We ran PBE0-D3(BJ)//ωB97X-D3(BJ) on the gas-phase dissociative ionization e⁻ + CHFBr → CHF + Br⁺ + 2 e⁻ (remark: not checked against measurements) and found that its thermochemical threshold energy at 0 K is 14.86 eV.
When electron-impact ion-pair formation from gas-phase RuH(CO) giving Ru(CO)⁺ and H⁻ is calculated with ωB97M-V//ωB97X-D3(BJ) (remark: not checked against measurements), the thermochemical threshold energy at 0 K is 9.43 eV.
We ran CCSD(T)//ωB97X-D3(BJ) on the gas-phase dissociative ionization e⁻ + BMe(AsH3) → BMe⁺ + AsH3 + 2 e⁻ (remark: not checked against measurements; a ground state's spin is unsure) and found that its thermochemical threshold energy at 0 K is 8.87 eV.
We ran ωB97M-V//ωB97X-D3(BJ) on dissociative ionization of gas-phase CF3CF2CHF2 by electron impact to give CF3CF2CHF⁺ + F + 2e⁻ (parent molecule: 1,1,1,2,2,3,3-heptafluoropropane) and found that its thermochemical threshold energy at 0 K is 14.46 eV.
We ran PBE0-D3(BJ)//ωB97X-D3(BJ) on the gas-phase dissociative ionization e⁻ + AlMe(NCO) → AlMe⁺ + NCO + 2 e⁻ (remark: not checked against measurements) and found that its thermochemical threshold energy at 0 K is 11.52 eV.
We ran CCSD(T)//ωB97X-D3(BJ) on the gas-phase dissociative ionization e⁻ + RuCp → Ru + Cp⁺ + 2 e⁻ (remark: not checked against measurements; some of this molecule's thresholds have a large triples correction; an atom's spin-orbit lowering may be too small) and found that its thermochemical threshold energy at 0 K is 11.80 eV.
We ran B2GP-PLYP-D3(BJ)//ωB97X-D3(BJ) on electron-attachment-induced CO loss from gas-phase Mo(CO)4(PF3) giving Mo(CO)3(PF3)⁻ (remark: not checked against measurements) and found that its thermochemical threshold energy at 0 K is -0.15 eV.
When the gas-phase DEA reaction RuO2F2 + e⁻ → RuO2F + F⁻ is calculated with PBE0-D3(BJ)//ωB97X-D3(BJ) (remark: not checked against measurements), the thermochemical threshold energy at 0 K is -0.16 eV.